Simulation summary

crystal; symmetry; system; theory; remark; ⁶⁷Zn Fermi contact parameter a [MHz]; ⁶⁷Zn dipolar hyperfine coupling T (A∥ = a_iso + 2T) [MHz]
B4 ZnO; -; Pt_Zn, charge +1, spin 1/2, about Cs symmetry, nucleus: Zn with 4 O at 1.96 to 1.97 Å, 3.51 Å from the atom with the most spin, mean of 2 alike; r²SCAN on HSE06 geometries; the isotropic part lacks core polarization; -0.44; 0.85
diamond cubic Si; Fd-3m; C on Si's site next to Zn on Si's site, charge 0, spin 1, about C3v symmetry, nucleus: Zn with 1 C at 2.08 Å and 3 Si at 2.55 to 2.56 Å, part of the defect, 2.55 Å from the atom with the most spin; r²SCAN on HSE06 geometries; the isotropic part lacks core polarization; -16.5; -3.50
4H-SiC; -; Zn_Si, 4H polytype, charge +1, spin 3/2, on the hexagonal site of Si, about C3v symmetry, nucleus: Zn with 4 C at 2.06 to 2.08 Å, part of the defect, 2.06 Å from the atom with the most spin; r²SCAN on HSE06 geometries; the isotropic part lacks core polarization; -37.2; -0.19
InGaZnO4; P2/m; vacancy of Ga next to interstitial H, Ga and Zn ordered in rows, charge -1, spin 1/2, about C1 symmetry, nucleus: Zn with 4 O at 1.96 to 2.00 Å, 2.0 Å from the atom with the most spin; HSE06; "this charge is never the stable one; the isotropic part lacks core polarization"; -15.8; -1.26
bixbyite In2O3; Ia-3; Zn on In's site next to a vacancy of In, charge -1, spin 1/2, on the In site with 6 O at a mean 2.18 Å and the In site with 6 O at a mean 2.19 Å, about C1 symmetry, nucleus: Zn with 5 O at 2.04 to 2.17 Å, part of the defect, 2.73 Å from the atom with the most spin; DD-PBE0 on HSE06 geometries; the isotropic part lacks core polarization; -2.15; 0.30